Relaxed structures from a DFT study of the recoil ejection of ZnBr from the surface of initially bare amorphous InGaZnO4, then modified (O replaced by 2 Br: 0.9 per nm²); 1 Zn-Br and 1 Br-Zn bonds to the surface and whose Zn lies 1.53 Å below the highest atom

They can include metastable forms, forms that only their symmetry keeps from distorting, and reference structures, such as a clean host or a free molecule. Many lattices were held, and may come from another functional. Learned potentials proposed many of the starting structures, and made any amorphous part.

A slab (2 Br, 12 Ga, 6 H, 12 In, 50 O and 12 Zn atoms), relaxed in r2SCAN with the first 49 atoms held:
94
Lattice="10.829 0 0 0.3179 10.7511 0 0 0 26" pbc="T T F"
H 6.159 1.301 2.038
H 9.985 6.903 2
O 6.706 1.677 2.732
H 1.831 8.44 2.737
O 10.09 6.826 2.95
O 8.868 9.608 3.05
H 6.772 5.285 3.134
O 2.513 8.651 3.381
H 3.297 10.146 3.561
Zn 3.717 7.121 3.902
Zn 6.086 3.032 4.03
O 6.423 4.947 3.963
O 2.601 5.678 4.016
In 7.698 0.346 4.124
Zn 0.766 6.134 4.088
Ga 9.493 8.29 4.071
O 3.888 10.652 4.162
O 5.386 7.717 4.442
O 4.489 2.702 5.114
O 0.259 7.92 5.051
O 1.716 3.176 5.243
Zn 1.709 9.127 5.236
Ga 4.83 9.322 5.173
O 7.258 2.042 5.269
In 2.622 1.39 5.402
H 9.552 5.044 5.396
O 10.501 5.272 5.447
O 6.345 10.305 5.376
O 8.415 7.617 5.45
In 3.377 4.463 5.578
In 6.727 6.307 5.645
O 9.246 10.389 5.787
O 0.994 0.127 5.881
O 3.435 8.629 6.243
In 5.629 1.426 6.6
O 8.09 4.944 6.619
O 4.987 5.459 6.582
Ga 10.218 0.599 6.681
O 9.913 2.411 6.734
Zn 8.079 2.971 6.749
In 10.23 7.105 6.838
In 7.68 9.351 6.783
In 0.573 3.853 6.89
O 3.678 0.929 7.12
O 2.184 5.177 7.183
Zn 4.381 7.154 7.381
O 6.287 7.765 7.385
O 6.467 2.804 7.964
Zn 2.419 8.977 7.968
O 6.581 0.07 8.019
O 0.614 8.405 8.021
O 10.44 5.521 8.195
O 8.835 8.291 8.189
Zn 5.714 4.569 8.308
O 1.507 2.424 8.379
Ga 8.704 4.987 8.424
O 10.011 0.26 8.535
Ga 2.948 1.28 8.837
O 3.262 7.342 8.946
Ga 7.219 7.548 9.125
Ga 10.205 9.225 9.139
In 2.37 5.407 9.243
O 7.178 5.693 9.178
O 9.008 3.387 9.279
O 2.946 10.201 9.364
In 10.662 2.025 9.613
O 4.259 4.554 9.602
In 6.478 1.186 9.696
O 4.402 1.656 9.917
Zn 4.107 8.678 10.075
O 5.957 8.521 10.192
O 8.48 7.864 10.601
O 1.218 4.726 10.821
O 1.48 1.52 10.933
O 6.565 2.914 10.948
Ga 4.709 3.279 10.869
O 10.769 9.651 10.883
Ga 8.313 3.402 11.04
Zn 1.791 10.399 10.963
O 7.605 10.703 11.285
O 9.486 2.022 11.396
Ga 7.167 8.954 11.553
O 8.887 4.96 11.822
Zn 9.105 0.249 11.898
In 1.948 3.075 12.242
Ga 10.793 5.099 12.202
Ga 8.55 6.774 12.151
Br 2.859 8.683 12.406
O 3.905 3.324 12.454
Zn 0.262 8.544 12.494
O 10.375 6.846 12.644
O 7.312 7.822 12.978
O 0.525 3.886 13.393
Br 10.303 10.233 14.027
